Within r2SCAN, Mn at the Cu position in Cu3Sn (space group P63/mmc) (doped with 5.56% manganese) is found to have an average DOS within approximately ±0.4 eV of the Fermi level of 0.281 states/eV per atom, a spin polarization around the Fermi energy of -3.96 %, a total spin magnetic moment of the cell of 3.929 μB and a maximum local spin moment of 3.914 μB.
Within HSE06, Hf3B2 (space group P4/mbm) is found to have an average DOS within approximately ±0.4 eV of the Fermi level of 0.676 states/eV per atom.
Within PBEsol, Pt5GaBi (space group P4/mmm) is found to have an average DOS within approximately ±0.4 eV of the Fermi level of 0.432 states/eV per atom.
La2Ir3CuP4 (space group C222) was studied in HSE06, where its average DOS within approximately ±0.4 eV of the Fermi level equals 0.338 states/eV per atom.
Within r2SCAN+SOC, a neutral vacant Rh site (site 2 of 5) in WRh5 (space group Amm2) (cell size N_atoms = 36) is found to have an average DOS within approximately ±0.4 eV of the Fermi level of 1.015 states/eV per atom.
Re at the Fe position in L12 Fe3Ge (doped with 16.7% rhenium) was studied in LDA, where its average DOS within approximately ±0.4 eV of the Fermi level equals 1.193 states/eV per atom, its spin polarization around the Fermi energy equals -26.83 %, its total spin magnetic moment of the cell equals 11.18 μB and its maximum local spin moment equals 2.260 μB.
W3Si5C8 (space group Pm) was studied in optPBE-vdW, where its average DOS within approximately ±0.4 eV of the Fermi level equals 0.364 states/eV per atom.
Sb substituting for Si (site 3 of 5) in Ti4Nb4Si5Ge3 (space group Pm) (1 in 10) was studied in HSE06, where its average DOS within approximately ±0.4 eV of the Fermi level equals 0.384 states/eV per atom.
Within PBEsol, beta-LiPb (space group Pm-3m) is found to have an average DOS within approximately ±0.4 eV of the Fermi level of 0.349 states/eV per atom.
Within PBEsol, Cu at the Ni position (site 2 of 2) in Ni3GeS2Se2 (space group C2) (1 out of 12) is found to have an average DOS within approximately ±0.4 eV of the Fermi level of 0.726 states/eV per atom.
Within r2SCAN, neutral Sn on the In site (next to 1 In, 6 Ni and 2 Sn) in Ni2InSn (space group Pmm2) (cell size N_atoms = 24) is found to have an average DOS within approximately ±0.4 eV of the Fermi level of 0.491 states/eV per atom.
Within r2SCAN, a neutral vacant La site (site 1 of 5) in La14InSn (space group P4/mmm) (cell size N_atoms = 32) is found to have an average DOS within approximately ±0.4 eV of the Fermi level of 1.366 states/eV per atom.